{"compound": "Sr2Pd5Pt5", "space_group": "Pmmm", "method": "r²SCAN", "lightness (L*)": 83, "a* (CIELAB colour)": 0.00, "CIELAB b*": 1, "CIELAB chroma": 1}
{"compound": "Ba12SrCa3Ru8O36", "space_group": "P-3m1, trigonal", "method": "r2SCAN shifted to the HSE06 gap", "calculated optical absorption onset relative to Eg [eV]": 0.10, "direct absorption edge (α = 10 μm⁻¹) [eV]": 2.99, "direct optical absorption coefficient α at λ = 589 nm [per μm]": 0.00, "limiting efficiency of a 0.5-micrometre-thick solar cell based on the direct absorption spectrum [%]": 7.3}
{"compound": "NpCl3F", "space_group": "C2/m", "system": "237Np Mössbauer spectrum", "method": "r2SCAN+rVV10", "isomeric shift of Np referred to NpAl2 [mm/s]": -4}
{"compound": "V5Cr5P6", "space_group": "Amm2, orthorhombic", "method": "r²SCAN", "mean Bader charge on vanadium atoms [e]": 1.00, "mean Bader charge on chromium atoms [e]": 0.71, "mean Bader charge on phosphorus atoms [e]": -1.43}
{"compound": "Ba6Au2HI3", "space_group": "C2/m, monoclinic", "method": "r2SCAN+rVV10", "mean Bader charge on barium atoms [e]": 1.20, "mean Bader charge on gold atoms [e]": -1.87, "mean Bader charge on hydrogen atoms [e]": -0.84, "mean Bader charge on iodine atoms [e]": -0.88}
{"compound": "BaPdBi", "space_group": "P-6m2, hexagonal", "method": "r2SCAN+rVV10", "shortest Pd–Bi distance [Å]": 2.72, "shortest Ba–Pd distance [Å]": 3.65}
{"compound": "HfZrRh", "space_group": "P4/nmm, tetragonal", "method": "r²SCAN", "imaginary part of the interband dielectric function at 3 eV": 17, "imaginary part of the interband dielectric function at 5 eV": 9.7}
{"compound": "RbLaMgS3", "space_group": "Cmcm, orthorhombic", "method": "r2SCAN+rVV10", "effective mass of electrons [mₑ]": 0.87}
{"compound": "SrSnGe2S6", "space_group": "C2/c, monoclinic", "method": "r2SCAN+rVV10", "volumetric mass density [g cm⁻³]": 3.60}
{"compound": "YRuPtSi2", "space_group": "I-4m2, tetragonal", "method": "r²SCAN", "ρλ figure of merit along the worst transport axis [×10⁻¹⁶ Ω m²]": 19.8}
{"compound": "Ti3O5(SeO3)", "space_group": "P1", "method": "r²SCAN", "shortest Se–O distance [Å]": 1.68, "shortest Ti–O distance [Å]": 1.78}
{"compound": "Ag2ScCl5", "space_group": "Cmcm, orthorhombic", "method": "r2SCAN+rVV10", "effective mass of electrons [mₑ]": 3.70}
{"compound": "Sr2Ga2O5", "space_group": "Pbca, orthorhombic", "method": "r²SCAN", "mh* (∥ a) [mₑ]": 2.5, "c-axis hole effective mass [mₑ]": 14, "hole effective mass along [010] [mₑ]": 27}
{"compound": "MoHC2O3Cl6", "space_group": "P-1, triclinic", "method": "r2SCAN+U+rVV10", "total magnetic moment per atom [Bohr magnetons per atom]": 0.1}
{"compound": "NaCuCo2F8", "space_group": "Cmmm", "method": "r2SCAN+U", "electric field gradient Vzz at Na [×10²¹ V/m²]": 1.05, "Na-site field-gradient asymmetry parameter": 0.43, "Na quadrupolar coupling magnitude [MHz]": 2.64, "maximum sodium nuclear quadrupole resonance (NQR) frequency [MHz]": 1.36, "electric field gradient Vzz at Cu [×10²¹ V/m²]": -6.29, "Cu-site field-gradient asymmetry parameter": 0.29}
{"compound": "Y4AuPTe2", "space_group": "P2/m, monoclinic", "method": "r2SCAN+rVV10", "density of electronic states at εF [per eV per atom]": 0.60}
{"compound": "YAuZn", "space_group": "P6_3/mmc, hexagonal", "method": "r²SCAN", "calculated Eg [eV]": 0.0}
{"compound": "CeI2Br6", "space_group": "C2/c", "method": "r2SCAN+rVV10", "Ce 5d orbital occupancy per atom": 2.0, "Ce 4f orbital occupancy per atom": 1.0, "band center ε_4f − E_VBM of occupied Ce states [eV]": -1.73, "I 5p orbital occupancy per atom": 4.8, "band center ε_5p − E_VBM of occupied I states [eV]": -1.60, "Br 4p orbital occupancy per atom": 5.2}
{"compound": "Hf3Co2In3", "space_group": "P-62m, hexagonal", "method": "r²SCAN", "formation energy from the elements [eV per atom]": -0.3}
{"compound": "CoScCl6", "space_group": "C2, monoclinic", "method": "r2SCAN+U+rVV10", "shortest Co–Cl distance [Å]": 2.26, "shortest Sc–Cl distance [Å]": 2.47}
{"compound": "Cs4Fe2S5", "space_group": "P-1, triclinic", "method": "r2SCAN+rVV10", "density-of-states mass of conduction electrons [mₑ]": 18, "effective DOS Nc (T = 300 K) [cm^-3]": 1.9e+21, "gap to the next-higher conduction band in the same spin channel [eV]": 0.08, "mh* [mₑ]": 19, "mh* (DOS) [mₑ]": 11, "valence band effective density of states Nv at 300 K [cm^-3]": 9.4e+20}
{"compound": "Cs4Sm3TmSe8", "space_group": "R-3m, rhombohedral", "method": "r2SCAN+rVV10", "mean atomic volume [Å³/atom]": 33}
{"compound": "YPtGa", "space_group": "Pnma", "method": "r²SCAN", "imaginary part of the interband dielectric function at 3 eV": 9.9, "imaginary part of the interband dielectric function at 5 eV": 7.3}
{"compound": "Cu2Te2Se", "space_group": "P-1, triclinic", "method": "r²SCAN", "formation energy from the elements [eV per atom]": 0.0}